First-principles data

Compound & Case & Functional & Remark & Computed average energy of the second-lowest in-gap majority-spin Mn d state, referenced to the valence band maximum [eV] & Computed bottom of the second-lowest majority-spin Mn d level in the gap (above the valence band edge) [eV] & Computed top of the second-lowest majority-spin Mn d level in the gap (above the valence band edge) [eV] & Filling of the second-lowest majority-spin Mn d level in the gap [%] & Share on Mn of the second-lowest majority-spin Mn d level in the gap [%] \\
\hline
β-Ga2O3 (C2/m) with Mn on 8.33% of the Ga sites (3.2×10²¹ cm⁻³) & periodic array of neutral dopants, site beside 6 O, at the undoped r2SCAN lattice, site symmetry m, no spin-orbit coupling & DFT (r2SCAN) & not checked against measurements; another form is close in energy, and other methods may prefer it & 2.70 & 2.49 & 2.80 & 0.0 & 65 \\